First-principles data

Within HSE06, monoclinic Cd3Te2Se (Cm, No. 8) is found to have an E_f of -0.64 eV/atom.
Within HSE06, monoclinic Os2Ca2SiGeC (Cm, No. 8) is found to have a longitudinal sound velocity vl (polycrystalline) of 4.944 km/s, a polycrystalline transverse sound velocity of 2.902 km/s and a Debye temperature derived from elastic moduli of 367.6 K.